Calculated properties

We ran SOGGA on the (10-10) Ti<sub>2</sub>Rh<sub>3</sub>Cu surface (P-3m1) (11.1 Å film) and found that its N(E) within ~0.2 eV of E<sub>F</sub> is 0.634 states/eV per atom.
When In2Ga3AsSb4 (Imm2) is calculated with WC, the calculated E<sub>gap</sub> is 0.00 eV.
When Ta<sub>8</sub>Nb<sub>5</sub> (P-1) is calculated with vdW-DF2, the N(E) within ~0.4 eV of E<sub>F</sub> is 1.329 states/eV per atom.
We ran HSE06+D3(BJ) on In<sub>Ta</sub> in TaS<sub>2</sub> (R-3m) (25% In) and found that its N(E) within ~0.4 eV of E<sub>F</sub> is 0.252 states/eV per atom.
When Fe<sub>Ir</sub> in TaIrNiZn (I-4m2) (1 in 8) is calculated with r2SCAN+rVV10 (remark: doubtful: it includes the strain energy of another functional's geometry), the substitution energy is 1.68 eV.
We ran r2SCAN+SOC on neutral B<sub>i</sub> in Ag<sub>7</sub>Cu (P4/mmm) (32-atom cell, Cu-rich) (remark: doubtful: it includes the strain energy of another functional's geometry) and found that its ΔE<sub>f</sub> is 1.52 eV.
We ran PBEsol on a slab model of the (001) surface of NiCu<sub>3</sub> (about 13 Å thick ({10-10} on the underlying hexagonal axes), with Fe for the outermost Cu) and found that its nearest-neighbor distance averaged over all atoms is 2.447 Å, its thickness t measured between outermost atomic centres is 11.28 Å and its shortest interatomic distance between a substituted site and the remainder of the film is 2.401 Å.
We ran optPBE-vdW on neutral Vac<sub>Cl</sub> (site 1 of 3) in La<sub>4</sub>CoCl<sub>5</sub> (C2/m) (30-atom cell, from the pure elements) (remark: doubtful: it includes the strain energy of another functional's geometry) and found that its ΔE<sub>f</sub> is 4.42 eV.
When Mn<sub>2</sub>Fe<sub>2</sub>Co<sub>3</sub>Ni<sub>9</sub> (Pmm2) is calculated with PET-OMat-S (machine-learned potential), the B<sub>0</sub> is 169 GPa.
We ran PET-OMat-S (machine-learned potential) on Ag<sub>4</sub>Hg<sub>2</sub>SeSI<sub>4</sub> (Cm) and found that its shear sound speed (polycrystalline) is 1.012 km/s and its Debye temperature Θ<sub>D</sub> from the average sound velocity is 104.8 K.
When a 2D form of MnNiS<sub>4</sub> (C2/m) (1 layer) is calculated with PBEsol+DMFT, the max. long-lived d moment (PM state) is 2.856 μB and the largest instantaneous d-shell magnetic moment is 3.140 μB.
We ran mBEEF on Ti3Ni2 (P4/mmm) and found that its N(E) within ~0.2 eV of E<sub>F</sub> is 1.160 states/eV per atom.
When Co6SiGe3 (Cm) is calculated with PBEsol, the N(E) within ~0.4 eV of E<sub>F</sub> is 0.628 states/eV per atom and the mixing energy relative to Co<sub>3</sub>Si<sub>2</sub> and Co<sub>3</sub>Ge<sub>2</sub> in the P-3m1 structure is 7.425 meV atom⁻¹.
We ran PBEsol on the (100) surface of Ca2Au2Cu (Immm) (8.4 Å film) and found that its E<sub>surf</sub> is 0.99 J/m2.
We ran MS1 on neutral Va<sub>Zr</sub> (next to 5 Ni, 7 V and 4 Zr) in ZrVNi (Amm2) (36-atom cell) and found that its N(E) within ~0.4 eV of E<sub>F</sub> is 1.135 states/eV per atom.
We ran PBEsol on the (110) surface of VIr8 (I4/mmm) (11.4 Å film) and found that its calculated E<sub>gap</sub> is 0.00 eV.